Computed values

Crystal	Space group	Theory	Calculated band gap [eV]
tetragonal bismuth magnesium titanate (Bi2MgTiO6)	P4mm	HSE06 hybrid DFT	2.3